First-principles data

Q: What does rev-vdW-DF2 give for the band of the antisymmetric C-H stretch of CH3 bonded to N (the lower in wavenumber of 2 such; 2 modes per cell) at the reacting site after the step N-H* + Hf(NEtMe)4 → N-Hf(NEtMe)3* + HNEtMe on β-Si₃N₄(0001) with 6.0 NH₂/nm² and 6.0 NH/nm² (1.5 nm² cell) (remark: such values missed their lab check in r2SCAN+rVV10; the product may have lower forms)?
A: The intensity-weighted average harmonic wavenumber is 2872 cm-1.

Q: What does optB88-vdW//r²SCAN+rVV10 give for the reaction O-H* + GaMe3 → O-GaMe2* + CH4 (GaMe3 = trimethylgallium) at a full inhibitor layer of aniline (bound by aniline + OH* → C6H6N* + H2O; 4.5 per nm²), less one molecule per cell, on amorphous Al₂O₃ with 7.2 OH/nm² (1.11 nm² cell) (remark: not checked against measurements; one patch of a glass that a learned potential made; the slab has a lower form)?
A: The ΔE_rxn (separated reactants → adsorbed products) is -1.19 eV and the overall reaction energy, separated reactants to separated products is -0.94 eV.

Task: estimate the ωB97X-D3(BJ) result for gaseous In(iPr-fmd)2⁺ (singlet, cation of: bis(N,N'-diisopropylformamidinato)indium).
Answer: ZPVE 11.872 eV

Task: estimate the PBEsol on rescaled r²SCAN geometries result for a self-supporting film (orientation (101̄0), thickness 0.7 nm) of elemental ruthenium (P6₃/mmc, no. 194) (6 atomic layers, both faces Ru-terminated and cut 0.78 Å above the next layer, with 8.7 O atoms/nm² adsorbed in an ordered layer on the top face) (remark: this method missed its lab check on elements' work functions).
Answer: average work function of the top and bottom surfaces 5.31 eV

Q: What does transition-state theory on optB88-vdW//r²SCAN+rVV10 give for the reaction aniline → C6H7N(H)* (in which the surface's O-H bond parts, with what it took from the surface in brackets) on amorphous MoO3 with 4.1 OH per nm² (a model of molybdenum's native oxide) (1.46 nm² cell, gas at 10 Pa) (remark: r2SCAN+rVV10 missed its lab check on sticking probabilities; an electron probably moves on adsorption; no saddle was found; one patch of a glass that a learned potential made; the adsorbed molecule is an ion; the product can fall back, so it assumes a further step that takes 1 s)?
A: The log10 of the net rate per site in s⁻¹ at 150 °C, ignoring competing reactions is 0.1, the log10 of the net rate per site in s⁻¹ at 250 °C, ignoring competing reactions is -2.6, the log10 of the net rate per site in s⁻¹ at 350 °C, ignoring competing reactions is -4.4 and the log10 of the net rate per site in s⁻¹ at 450 °C, ignoring competing reactions is -5.8.

Q: What does RPBE//rev-vdW-DF2 give for the reaction C2H2* → 2 CH* on Rh(111) precovered with 23.8 B per nm² (1.01 nm² cell) (remark: the layer has a lower arrangement that the search missed; the surface itself rearranges; counts from the reactant's rearranged layer; the top may be too high, as its layer is in a higher form than the reactant's; the clean surface's value is doubtful)?
A: The transition-state energy relative to that on the clean surface, both referenced to the gas phase is -0.16 eV.

Task: estimate the RPBE result for O at the Cu(111)/β-Si₃N₄(0001) coincidence interface (one solute atom per 0.50 nm², matched at 9:1 surface cells, rotated by 0°, Si3N4 strained by -0.3% and -0.3%) (remark: the same calculation in r2SCAN missed its lab check; an idealized interface, with no sites tried inside the Si3N4; the conductor would break within itself first; the fracture surfaces are metastable; includes a transfer of charge that parted faces wouldn't have).
Answer: Rice-Wang ΔW_sep per solute, solute retained on the cleaved Si₃N₄ surface (< 0 embrittling) 1.98 eV

Task: estimate the r2SCAN result for a vacant O site near the interface of SiO₂ on the (001) surface of Si₀.₇₅Ge₀.₂₅ strained to Si (4.5 Å into the amorphous SiO2 from interface 2, at a site bonded to 2 Si) (remark: one site in one model; not converged with the cell's size; the same calculation in HSE06 missed its lab check).
Answer: spacing of the (q/q−1) and (q+1/q) charge transition levels, U_eff = ε(q/q−1) − ε(q+1/q), at q = +1 -1.85 eV

Q: What does r²SCAN+rVV10 give for the etch step (*Si)2(*SiBr)SiBr + HCl(g) → (*Si)2SiBrCl + *SiHBr (HCl breaking the Si-Si dimer bond) on Br/Si(100)-(2×1) with Br-Si-Si-Br dimers (1.18 nm² cell) (remark: this method missed its lab check on barriers)?
A: The E_act (adsorbed reactants → TS) is 2.07 eV, the E(TS) − E(separated reactants) is 1.87 eV, the reverse activation energy is 1.44 eV and the overall activation barrier ΔE‡ (largest uphill difference between any state and a subsequent one) is 2.07 eV.

Q: What does harmonic transition-state theory on RPBE//rev-vdW-DF2 give for the surface reaction NH_ads + O_ads → OH_ads + N_ads on Ir(211)?
A: The log10 of the site-normalized forward rate constant in s⁻¹ at unit coverages, 200 °C is -1.5, the log10 of the site-normalized forward rate constant in s⁻¹ at unit coverages, 300 °C is 0.9, the log10 of the site-normalized forward rate constant in s⁻¹ at unit coverages, 400 °C is 2.6 and the log10 of the site-normalized backward rate constant in s⁻¹ at unit coverages, 300 °C is 2.3.

Q: What does LDA give for GaN:Ca,Ta (25 and 12.5 cat%, respectively), layered hexagonal structure with the layers fixed flat (stress-free, one quasi-random Ga30Ca12Ta6N48 cell) (remark: the same calculation in HSE06 missed its lab check)?
A: The calculated band gap (counting any defect levels) is 1.32 eV.

Q: What does ωB97M-V/SMD//B3LYP-D4 give for the aqueous reaction Zr(OH)₃-OSi(OH)₃ + HCl (Zr–O cleavage, Zr silicate cluster model) (3 further explicit waters, etchant at 1 mol/L, its parts already together, a path on which the metal first binds the new group) (remark: this method missed its lab check; the vibrations don't confirm a saddle; the metal has fewer neighbors than in many solids, so may react far more easily than its film; the metal may hold too few waters; ωB97M-V's barriers on metals are below measured ones; forms with a further bridge, which can be much lower, were left out)?
A: The electronic part (gas phase) of the Gibbs activation barrier at 25 °C is -14.8 kJ/mol, the continuum solvation contribution to the Gibbs energy of activation at 25 °C is 77.8 kJ/mol, the zero-point energy contribution to the Gibbs free energy of activation at 25 °C is 2.0 kJ/mol, the ΔH‡_thermal (25 °C, excl. ZPE) is -5.6 kJ/mol and the ΔG‡ − ΔH‡ at 25 °C (entropic term, −TΔS‡) is 11.1 kJ/mol.